At the HISS+SOC level, the (112̄0) surface of MgZn₃Se₃Te [R3m, No. 160] (thickness t = 8.2 Å) shows a calculated energy band gap of 3.04 eV. At the DFT (PBEsol) level, the (001) surface of Hf₂NiC [Cmcm, No. 63] (thickness t = 6.7 Å) shows a DOS within ~0.2 eV of EF of 0.606 states/eV per atom. According to rVV10, HfTiS2Se2 [Pm] has a mean atomic volume of 22.7 Å3/atom. At the DFT (PBEsol) level, an Au-for-Ru substitution (site 4 of 4) in Ru₄Rh [P3̄m1, No. 164] (12.5% Au doping) shows a DOS within ~0.4 eV of EF of 0.919 states/eV per atom. According to r2SCAN meta-GGA, BaCaAu₂ [Fm3̄m, No. 225] has a mean atomic volume of 28.0 Å3/atom. At the AM05 level, Ga3N2P [Imm2] shows a calculated E_LUMO − E_HOMO of 0.149 eV. According to BEEF-vdW, a neutral F vacancy in TlNiGaF6 [P312] (27-atom cell) has a total spin magnetic moment of the cell of 5 Bohr magnetons and a maximum local spin moment of 1.691 Bohr magnetons. According to DFT (PBEsol), a Mo-for-Ag substitution in chalcopyrite silver indium sulfide (on 1 of 8 sublattice sites) has an energy of substitution of 2.27 eV. According to r2SCAN meta-GGA, a C-for-N substitution in antiperovskite Sc₃InN (on 1 of 8 sublattice sites) has a lattice parameter along the a axis of 4.465 angstrom, a ⟨dNN⟩ (dopant site, 6-fold coordination) of 2.243 angstrom and a relative change in mean atomic volume of 0.726 %. At the DFT-LDA level, P substituting for S (site 8 of 8) in Cd3HgS4 [P1] (1 in 16) shows a calculated largest energy gap near the Fermi level of 0.320 eV and a calculated E_LUMO − E_HOMO of 0.000 eV. According to LAK, a Cd-for-Mg substitution (next to 10 Mg) in CaMg₁₁Pd [C2/m, No. 12] (9.09% Cd doping) has a DOS within ~0.4 eV of EF of 0.419 states/eV per atom. At the DFT-LDA level, neutral Te on the Pb site (site 2 of 4) in Pb₇SeTe₆ [I4/mmm, No. 139] (28-atom cell, μi = μi(pure element)) (remark: doubtful: it includes the strain energy of another functional's geometry) shows an E_f of 1.16 eV. According to PET-MAD-S 1.6 (machine-learned potential), Zn₅SeTe₄ [Cm, No. 8] has a polycrystalline shear modulus in the Voigt-Reuss-Hill approximation of 25.43 GPa, a polycrystalline Young's modulus (Hill) of 65.01 GPa, a νH of 0.278, a polycrystalline longitudinal sound velocity of 3.853 km/s, a polycrystalline transverse sound velocity of 2.135 km/s and an elastic Debye temperature θD of 235.2 K. According to mTASK, the (112̄0) surface of NaRhS₂ [P3̄m1, No. 164] (thickness t = 9.0 Å) has a calculated energy band gap of 0.77 eV. According to DFT (PBEsol), a thin (001)-oriented layer of rubidium (approx. thickness 11 Å, Cs instead of the outermost Rb) (remark: doubtful) has a DOS within ~0.2 eV of EF of 1.257 states/eV per atom. According to r2SCAN meta-GGA, the (100) surface of YTi₂Rh₂ [I4/mmm, No. 139] (thickness t = 8.4 Å) has a DOS within ~0.2 eV of EF of 1.285 states/eV per atom.